Simulation summary

PET-OMAD-S (machine-learned potential) run on Ag4Cu3Al intermetallic (space group I4/mmm) finished: min. optical phonon freq. at Γ (imag. as negative) = 89.30 1/cm
DFT (PBEsol) run on HfGeO4 (space group I41/amd) finished: min. optical phonon freq. at Γ (imag. as negative) = 104.9 1/cm
MACE-MPA-0 (machine-learned potential) run on In2B6N5P3 (space group P3m1) finished: min. optical phonon freq. at Γ (imag. as negative) = 39.83 1/cm
DFT (PBEsol) run on Ru3PtNiAl5 intermetallic (space group P4mm) finished: min. optical phonon freq. at Γ (imag. as negative) = 70.01 1/cm
DFT (PBEsol) run on TaCr2Mo8 intermetallic (space group C2/m) finished: min. optical phonon freq. at Γ (imag. as negative) = 145.5 1/cm
SevenNet-0 (machine-learned potential) run on Mn5Pd (space group Amm2) finished: min. optical phonon freq. at Γ (imag. as negative) = 81.37 1/cm
MACE-MPA-0 (machine-learned potential) run on MgCo2Pb intermetallic (space group P4/mmm) finished: min. optical phonon freq. at Γ (imag. as negative) = 99.81 1/cm
MACE-MPA-0 (machine-learned potential) run on MnCo2Ga3 (space group P4/mmm) finished: min. optical phonon freq. at Γ (imag. as negative) = 102.1 1/cm
DFT (PBEsol) run on Sc5Ag4Zn intermetallic (space group P4/mmm) finished: min. optical phonon freq. at Γ (imag. as negative) = 54.47 1/cm
DFT (PBEsol) run on CaLaCd intermetallic (space group I4mm) finished: min. optical phonon freq. at Γ (imag. as negative) = 92.85 1/cm
DFT (PBEsol) run on TiV2Mo intermetallic (space group Fm-3m) finished: min. optical phonon freq. at Γ (imag. as negative) = 163.3 1/cm
DFT (PBEsol) run on HfTi3C2N2 (space group Pmmm) finished: min. optical phonon freq. at Γ (imag. as negative) = 174.5 1/cm
SevenNet-0 (machine-learned potential) run on V4Mo3Mn intermetallic (space group P4/mmm) finished: min. optical phonon freq. at Γ (imag. as negative) = 39.54 1/cm
MACE-MPA-0 (machine-learned potential) run on PdAgCuSe4 (space group Imma) (remark: doubtful: it relaxed to a cell whose proportions differ from the given one's by over 8%) finished: min. optical phonon freq. at Γ (imag. as negative) = 53.21 1/cm
PET-MAD-S 1.6 (machine-learned potential) run on Hg4SnSeTe4 (space group I4/mmm) finished: min. optical phonon freq. at Γ (imag. as negative) = -59.83 1/cm
DFT (PBEsol) run on RaAs2O6 (space group P-31m) finished: min. optical phonon freq. at Γ (imag. as negative) = 82.16 1/cm